Computed values

r2SCAN+rVV10 gives Sn(NMe2)4 adsorbed on α-quartz SiO2(0001) with 9.7 geminal silanols per nm² (coverage 0.70 per nm², reacted: SnC8H26N4 (with H2 from the surface, on O)) (remark: this method missed its lab check; other products may be lower) a ΔE<sub>ads</sub>, reactive, from the gas phase (exothermic < 0) of -1.98 eV. r2SCAN+rVV10 gives CH<sub>2</sub> adsorbed on Si(111)-(1×1)-H with monolayer H termination of the top Si atoms (coverage 0.87 per nm², reacted: CH3 (with H from the surface, on Si)) (remark: not checked against measurements) a ΔE<sub>ads</sub>, reactive, from the gas phase (exothermic < 0) of -4.78 eV. rev-vdW-DF2//r2SCAN+rVV10 predicts that Hf(NMe2)4 adsorbed on Ge(100)-(2×1), with one Cl on each dimer atom (coverage 0.78 per nm², reacted: HfC8H24N4Cl (with Cl from the surface, on Ge)) (remark: not checked against measurements; other products may be lower) has a ΔE<sub>ads</sub>, reactive, from the gas phase (exothermic < 0) of -1.07 eV. rev-vdW-DF2//r2SCAN+rVV10 predicts that HCl adsorbed on bare AlN(10-10) (coverage 1.08 per nm², reacted: split into Cl (on Al) and H (on N), 1 Cl-H bond opened) (remark: not checked against measurements) has a ΔE<sub>ads</sub>, reactive, from the gas phase (exothermic < 0) of -3.24 eV. rev-vdW-DF2 gives Cl2 adsorbed on bare Ru(0001) (coverage 0.99 per nm², reacted: split into 2 × Cl (on Ru), 1 Cl-Cl bond opened) (remark: the same calculation in r2SCAN+rVV10 missed its lab check) a ΔE<sub>ads</sub>, reactive, from the gas phase (exothermic < 0) of -5.18 eV. HSE06-D3//r2SCAN+rVV10 gives HCl on non-crystalline HfO<sub>2</sub> with 6.7 F per nm² (coverage 0.84 per nm², reacted: split into Cl (on Hf) and H (on O), 1 Cl-H bond opened) (remark: not checked against measurements; one small patch, and a learned potential made the glass; the surface is metastable, as it has a lower form; other products may be lower) a ΔE<sub>ads</sub>, reactive, from the gas phase (exothermic < 0) of -1.50 eV. rev-vdW-DF2 gives GaMe3 adsorbed on bare TiN(111), ending in Ti (coverage 1.08 per nm², reacted: split into GaCH3 (on Ti) and 2 × CH3 (on Ti), 2 Ga-C bonds opened) (remark: the same calculation in r2SCAN+rVV10 missed its lab check; other products may be lower) a ΔE<sub>ads</sub>, reactive, from the gas phase (exothermic < 0) of -5.14 eV. HSE06-D3//r2SCAN+rVV10 predicts that F<sub>2</sub> on β-Si<sub>3</sub>N<sub>4</sub>(0001) with surface coverages of 6.0 NH<sub>2</sub>/nm² and 6.0 NH/nm² (coverage 0.67 per nm², reacted: split into NH2F (with NH2 from the surface, unbound) and F (on Si), 1 F-F bond opened) (remark: not checked against measurements) has a ΔE<sub>ads</sub>, reactive, from the gas phase (exothermic < 0) of -4.01 eV. HSE06-D3//r2SCAN+rVV10 gives HfCl<sub>4</sub> adsorbate on a bare α-Al<sub>2</sub>O<sub>3</sub>(0001) slab (coverage 0.73 per nm², reacted: split into HfCl3 (on Al and O) and Cl (on Al), 1 Hf-Cl bond opened) (remark: not checked against measurements; other products may be lower) a ΔE<sub>ads</sub>, reactive, from the gas phase (exothermic < 0) of -4.83 eV. HSE06-D3//r2SCAN+rVV10 predicts that 1,3-dimethylimidazol-2-ylidene adsorbed on Si0.5Ge0.5(100)-(2×1), with one H on each dimer atom (coverage 0.82 per nm², reacted: C5H9N2 (with H from the surface, unbound)) (remark: not checked against measurements; one random arrangement of the alloy; other products may be lower) has a ΔE<sub>ads</sub>, reactive, from the gas phase (exothermic < 0) of -1.23 eV. rev-vdW-DF2 gives Ge(OEt)4 adsorbed on bare Cu(111) (coverage 0.67 per nm², reacted: split into GeC6H15O3 (on Cu) and C2H5O (on Cu), 1 Ge-O bond opened) (remark: the same calculation in r2SCAN+rVV10 missed its lab check; other products may be lower) a ΔE<sub>ads</sub>, reactive, from the gas phase (exothermic < 0) of -1.91 eV. rev-vdW-DF2//r2SCAN+rVV10 predicts that NH<sub>3</sub>/GaN(0001) with OH and H<sub>2</sub>O on the top-layer Ga atoms in a 3:1 ratio (coverage 0.95 per nm², reacted: NH4 (with H from the surface, unbound)) (remark: not checked against measurements; the slab has an unscreened polarization field; the surface is metastable, as it has a lower form; other products may be lower) has a ΔE<sub>ads</sub>, reactive, from the gas phase (exothermic < 0) of -0.92 eV.